First-principles data

formula  space group  case  method  remark  result
TaNb5Ir2  P-4m2  Zr substituting for Nb (site 2 of 2), 1 in 20  DFT-PBEsol  -  density of states within about 0.4 eV of the Fermi level 0.717 states/eV per atom
(0 1 0) tetragonal IrGaAl₄ surface  I4₁/amd  d_slab = 4.2 Å  r2SCAN+rVV10+SOC  -  density of states within about 0.2 eV of the Fermi level 0.438 states/eV per atom
tetragonal PdRh₃Ni₄As₂P₂  I4mm  -  DFT (r2SCAN)  -  bulk modulus 206 GPa
(1 0 0) orthorhombic CuBiSF₂ surface  Cmcm  d_slab = 7.7 Å  HSEsol  -  electron affinity 3.15 eV
CoAl2  P4/mmm  -  hybrid DFT (HSE06)  -  density of states within about 0.4 eV of the Fermi level 0.288 states/eV per atom
MgGaAlSe3Te  P1  -  DFT-PBEsol  -  bulk modulus 34 GPa
(1 0 0) tetragonal Ti₂ZnSn surface  I4/mmm  d_slab = 6.0 Å  r2SCAN+D3(BJ)  -  theoretical band gap 0.00 eV
Ti5NbC3N3  P3m1  neutral Ti vacancy (site 4 of 5), 48-atom cell  HISS  -  density of states within about 0.4 eV of the Fermi level 0.236 states/eV per atom
monoclinic Ge₂PtS₂Te₂  C2/m  isolated sheet, 1-layer slab  BEEF-vdW  -  electron affinity 5.15 eV
(1 0 1) tetragonal CoPd₄Al₅ surface  P4/mmm  d_slab = 8.7 Å  DFT-PBEsol  -  work function 4.22 eV
tetragonal NbRh₂Pt  P4/mmm  vanadium substitutional on niobium, site fraction 1/8  DFT (r2SCAN)  -  lattice constant a 3.918 Å; lattice constant c 3.829 Å; mean distance from the doped site to its 12 nearest neighbours 2.722 Å; change in volume per atom -0.796 %
(1 1 0) monoclinic KTaO₃ surface  C2/c  d_slab = 7.8 Å  HLE17  -  ionization potential 6.53 eV
(1 0 0) tetragonal CaZn₂GaAl surface  I4̄m2  d_slab = 8.1 Å  r2SCAN+SOC  doubtful  density of states within about 0.2 eV of the Fermi level 0.388 states/eV per atom
orthorhombic ordered Si₀.₅Ge₀.₃₇₅Sn₀.₁₂₅  Cmm2  neutral vacant tin site (Va_Sn), 32-site supercell, all Δμ = 0 relative to the elemental phases  SevenNet-0 (machine-learned potential)  -  formation energy 1.63 eV
Cs2TeO3  P3  Sb substituting for Te, 1 in 6  hybrid DFT (HSE06)  -  theoretical widest gap near the Fermi level 2.624 eV; theoretical gap between filled and empty levels 1.998 eV; net spin moment of the cell 1 μB; largest spin moment on one atom 0.237 μB
(1 0 0) tetragonal Sc₅SiSe₄ surface  I4/m  d_slab = 17.1 Å  HSEsol  -  theoretical band gap 0.00 eV